Simulation summary

compound	symmetry	case	theory	remark	result	measured
Li2AgAsS4	I-42m	-	r²SCAN	without LO-TO splitting	top optical phonon 397 cm-1	-
Ti2VAlC2	P3m1	-	LDA	-	density of states within about 0.4 eV of the Fermi level 0.380 states/eV per atom	-
AlGa2BP4	Amm2, No. 38	uniaxial strain ∥ [010]: -3%	PBEsol	-	lowest optical phonon at the zone centre (negative if imaginary) 77.34 cm⁻¹	-
ordered Rb0.5K0.5S3	C2/m, No. 12	-	PBEsol	-	energy of formation -0.4 eV/atom	-
A15 Nb3Ge	-	uniaxial strain ∥ [110]: -1.5%	r²SCAN	doubtful: the cells may differ in a second way, such as a distortion that only some of them made, so their differences needn't come from the stated change	shortest distance from Ge to its first shell of neighbours 2.870 Å	-
PdNa2S2	Cmc21, No. 36	-	SevenNet-l3i5 (machine-learned potential)	-	energy of formation -0.8 eV/atom	-
TlIO3	R3m	-	r²SCAN	-	lattice constant a 6.311 Å; lattice constant c 8.067 Å; density 6.790 g/cm³; mean distance to the nearest neighbour 2.041 Å; mean distance from I to its 3 nearest neighbours 1.820 Å	a = 6.346, c = 7.923 Å (trigonal), density 6.8 g/cm³ (trigonal)
AlBP2	P-4m2, No. 115	-	HSE06	-	theoretical smallest direct gap 1.476 eV	-
TaPdSi	Pnma	-	PET-OMAD-S (machine-learned potential)	-	energy of formation -0.7 eV/atom	-
NbAs2	C2/m, No. 12	(001) biaxial strain, ε = +0.5%	PBEsol	-	lowest optical phonon at the zone centre (negative if imaginary) 131.2 cm⁻¹	-
ZnCuTi	P63/mmc, No. 194	-	MACE-MPA-0 (machine-learned potential)	-	volume 14 Å³/atom	-
InPd2W	P4/mmm, No. 123	-	HSE12s+SOC	-	lowest optical phonon at the zone centre (negative if imaginary) 90.53 cm⁻¹	-